Simulation summary

Compound & Symmetry & Case & Theory & Remark & Result \\
\hline
Co & Fm-3m & C-H pair (interstitial C and interstitial H), 108-site supercell, 4.98 Å apart, sharing no host neighbours, C beside 6 Co, H beside 6 Co & RPBE on rescaled r2SCAN geometries & not checked against measurements & E$_{b}$ (positive if bound) 0.008 eV \\
m-zirconia & - & nitrogen-on-oxygen substitution complexed with an aluminum-on-zirconium substitution, charge +3, spin 1/2, on the O site with 3 Zr at a mean 2.09 Å, about C1 symmetry, nucleus: O with 1 Al at 1.84 Å and 3 Zr at 2.21 to 2.28 Å, 2.63 Å from the atom with the most spin & r2SCAN on HSE06 geometries & - & spin density integrated over the atom's Voronoi cell 0.013 electrons \\
platinum & Fm$\bar{3}$m & Pt monovacancy at a 1/2⟨110⟩ dislocation whose line makes an angle of 60° with its Burgers vector, 1/2⟨110⟩(111) slip system, dislocation line along ⟨110⟩, one defect every 8.3 Å along the dislocation & GGA-PBEsol & the same calculation in r2SCAN missed its lab check in other metals & defect–dislocation interaction energy, with attraction counted as positive 0.11 eV \\
parallel bilayer of CdI2-type CaCl2 midway between AbC AbC and AbC BcA stacking & - & atomic planes listed from the bottom, A/B/C for anions and a/b/c for cations & r2SCAN+rVV10 & not checked against measurements & total energy referenced to the AbC AbC stacking order 9.80 meV per unit cell; interlayer distance between facing atomic planes 3.093 angstrom \\
ferroelectric strontium bismuth tantalate & - & potassium at an interstitial site, under the most favourable growth conditions for the dopant, Δμ_K = -1.97 eV relative to the elemental phase & r2SCAN with HSE06 band edges & a lower state may be missing; not checked against measurements & formation energy E$_{f}$ of the defect with charge +1 for a Fermi level at the top of the valence band 0.49 eV; midgap formation energy 2.37 eV \\
non-crystalline Ga$_{2}$O$_{3}$ & - & Ga atom (bonded to 4 O; 3.44 Å from the defect) at interstitial H (charge -1; as H on metal; nearest metals Ga at 1.6 Å, Ga at 1.8 Å, Ga at 3.3 Å, Ga at 3.3 Å and Ga at 3.4 Å) & r²SCAN & such values missed their lab check; a learned potential made the glass; usually not the lowest form at this charge & ⁷¹Ga quadrupole coupling C_Q (eQV_zz/h) -13.4 MHz; EFG asymmetry parameter η 0.32 \\
zirconium & P6$_{3}$/mmc & Zr-site Sc at an ⟨a⟩ edge dislocation of the prismatic slip system, b = 1/3⟨11-20⟩, ξ ∥ [0001], gliding on (1$\bar{1}$00), periodic images of the defect 10.2 Å apart along the line & RPBE on PBEsol geometries & the same calculation in r2SCAN missed its lab check in other metals; only the best place tried, as it's hardly bound or is repelled & defect–dislocation interaction energy, with attraction counted as positive 0.01 eV \\
carbon & Fd$\bar{3}$m & N dopant at an C lattice site, 1/2⟨110⟩{001} Lomer edge dislocation,, Burgers vector 1/2⟨110⟩, line along ⟨110⟩, glide plane (001), core structure: 5/7 ring, one defect per 10.1 Å of line & HSE06 on r2SCAN geometries & the same calculation in r2SCAN missed its lab check in Si; may be much too strong, as the cell's other dislocations add to the shear; the crystal between the cell's cores is strongly sheared & segregation energy to the dislocation with E$_{F}$ at VBM + 0.03 eV, sign chosen so that positive means attraction 0.93 eV; segregation energy to the dislocation with E$_{F}$ at VBM + 4.49 eV, sign chosen so that positive means attraction 3.73 eV \\
the reaction CH3OH* → CH2OH* + H* on Ir(111) precovered with 1.9 hfac per nm² & - & 1.61 nm² cell, hfac: hexafluoroacetylacetonate & harmonic transition-state theory on RPBE//rev-vdW-DF2 & the reactant is unbound in this method, so this means little & base-10 logarithm of the forward reaction rate constant in s⁻¹ at 200 °C 3.4; base-10 logarithm of the forward reaction rate constant in s⁻¹ at 300 °C 4.9; base-10 logarithm of the forward reaction rate constant in s⁻¹ at 400 °C 6.1 \\
monoclinic hafnium oxide & P2$_{1}$/c & lithium at an interstitial site complexed with a nitrogen-on-oxygen substitution, charge -1, spin 1/2, on the O site with 4 Hf at a mean 2.20 Å, about C1 symmetry, nucleus: Hf with 7 O at 2.11 to 2.26 Å and 1 Li at 2.80 Å, with the most spin & PBEsol on HSE06 geometries & this charge is never the stable one & spin density integrated over the atom's Voronoi cell 0.189 electrons \\
zinc-blende gallium arsenide & - & gallium vacancy complexed with a tin-on-gallium substitution, most stable geometry for each charge state & HSE & - & lowest principal value of the force dipole tensor at defect charge q = -1, Fermi level at the top of the valence band (positive when it dilates the crystal) -5.7 eV; intermediate principal value of the elastic dipole tensor (positive = expansive) for charge state -1, Fermi level at the VBM -0.6 eV; largest eigenvalue of the defect force-dipole tensor at charge -1, with the Fermi level at the valence band edge (positive when the defect expands the lattice) 0.3 eV \\
O-terminated TiN(111) (1 ML of O on the sites of the next N layer, with H on one third of the O atoms) & - & surface Ti atom (bonded to 3 O and 3 N, and to C of the adsorbate; 0.9 Å below the adsorbate-free surface's top heavy atom) beside intact adsorbed CF2, at a coverage of 1.08/nm² & PBEsol ΔSCF on r2SCAN+rVV10 geometries & its lab check passed, but had no case like this; an idealized termination; at best metastable, as a reacted form is lower & Ti 2p3/2 binding energy shift relative to the substrate peak 0.20 eV \\
silicon-I & - & nickel at an interstitial site complexed with a substitutional zinc atom, charge -1, spin 1/2, about Cs symmetry, nucleus: Ni with 5 Si at 2.30 to 2.34 Å and 1 Zn at 2.38 Å, part of the defect and with the most spin & r2SCAN on HSE06 geometries & transition-metal guests' couplings missed their lab check; much of the isotropic part may be the PAW potential's error; the orbital term is left out, and may be large & ⁶¹Ni isotropic hyperfine coupling constant a$_{iso}$ 40.9 MHz \\
antipolar Pbca Hf$_{0.5}$Zr$_{0.5}$O$_{2}$ co-doped with 3.12% La on the cation sublattice and 1.56% F on the anion sublattice & - & fully relaxed Zr$_{16}$Hf$_{15}$LaO$_{63}$F supercell, one special quasi-random structure & GGA-PBEsol & not checked against measurements & theoretical energy gap (counting any defect levels) 3.86 eV \\
the gas-phase ligand exchange TiH(N(CH3)2)2Cl + SiH4 → TiH2(N(CH3)2)2 + SiH3Cl & - & - & PBE0-D3(BJ)//ωB97X-D3(BJ) & not checked against measurements & enthalpy of reaction at 298 K 132.6 kJ/mol \\
non-crystalline In$_{2}$O$_{3}$ & - & O atom (bonded to 3 In; 3.00 Å from the defect) at interstitial H (charge +1; as a hydroxyl; nearest metals In at 2.4 Å, In at 2.4 Å, In at 2.5 Å, In at 2.7 Å and In at 3.5 Å) & r²SCAN & such values missed their lab check; a learned potential made the glass; the structure isn't a minimum in HSE06 & C_Q (e²qQ/h) of ¹⁷O 3.97 MHz; EFG asymmetry parameter η 0.21 \\